Computed values

crystal; space group; system; functional; remark; result
sublimation 1/2 Al2(mmp)2Cl4(s) → AlC5Cl2H11O2(g); -; molecular crystal, space group P21/c, 2 formula units per primitive cell, hypothetical packing copied from the Ga analogue; r2SCAN+rVV10//rev-vdW-DF2; the same calculation in rev-vdW-DF2 missed its lab check on differences between like compounds; "static sublimation energy (no vibrations) 186.2 kJ/mol; sublimation enthalpy at 298 K (estimated as the static energy minus 2RT) 181.2 kJ/mol"
Mn migration along the Σ9 (221)[1-10] symmetrical tilt grain boundary in fcc Cu; -; -; RPBE; the same calculation in r2SCAN missed its lab check; segregation energy from its most stable site in bulk Cu (negative if bound) -0.04 eV
zinc-blende GaAs; F-43m; H on As's site, charge +2, H relaxed off the site, no free-carrier scattering, 1e20 defects/cm³; PBEsol (partly with r2SCAN force constants) + T-matrix and Boltzmann transport; "the same calculation in r2SCAN missed its lab check on dopants that give free carriers; the defect's scattering is probably a little low; rough, as an atom is too loosely held to be harmonic"; "lattice thermal conductivity at 300 K (free paths limited by boundaries to 20 nm) 3.88 W/(m K); lattice thermal conductivity at 300 K (free paths limited by boundaries to 100 nm) 5.76 W/(m K); lattice thermal conductivity at 300 K (free paths limited by boundaries to 1000 nm) 7.49 W/(m K)"
H2O adsorbed on bare monoclinic HfO2(-111); -; coverage 0.76 per nm², intact; r2SCAN+rVV10; at best metastable, as a reacted form is lower in r2SCAN+rVV10; adsorption energy (negative if bound) -1.45 eV
SiCl3 adsorbed on Si-terminated hexagonal MoSi2(10-11); -; -; rev-vdW-DF2; -; "net Bader charge on the adsorbate -0.26 e; work function change on adsorption (one adsorbate per 1.07 nm²) 0.32 eV; highest harmonic wavenumber of the adsorbate 527 cm-1"
amorphous Si3N4, surface groups: 4.3 NH2/nm² + 4.3 NH/nm²; -; "Mo(CO)6 adsorbed on a full inhibitor layer of 1,2,4-triazole (bound by triazole + NH2* → C2H2N3* + NH3; 3.4 per nm²), less one molecule per cell,, 1.16 nm² cell"; HSE06-D3(BJ)//r2SCAN+rVV10; "not checked against measurements; one patch of a glass that a learned potential made; the slab has a lower form"; molecular adsorption energy (negative if bound) -0.78 eV
bixbyite indium oxide; -; Be_In, on the In site with 6 O neighbours at a mean 2.19 Å, net spin 1 μB at charge 0 and 0 μB at charge -1; DD-r2SCAN; the same atoms are lower as another defect; "mass-weighted displacement ΔQ between the charge states (0/-1) 3.07 amu^½ Å; largest displacement of an atom between the charge states (0/-1) 0.17 Å"
a-SiO2 with a surface Si-CH3 concentration of 4.1 × 10¹⁴ cm⁻²; -; etch step (*O)2Si(CH3)2 + HF(g) + H2O(g) → (*O)2SiF(CH3) + CH4(g) + H2O(g) (HF replacing CH3, with H2O as the proton's relay), at the Si that starts bonded to O at 1.64, O at 1.65, C at 1.84 and C at 1.85 Å, whose 1.85 Å bond breaks, 1.45 nm² cell; RPBE//r2SCAN+rVV10; "r2SCAN+rVV10 missed its lab check on barriers; may include the release of crowding strain; one patch of a glass that a learned potential made; one site of one small amorphous model"; "activation barrier (from the adsorbed state) 2.44 eV; transition-state energy (relative to the separated reactants) 2.02 eV; reverse barrier (from the adsorbed products) 3.53 eV"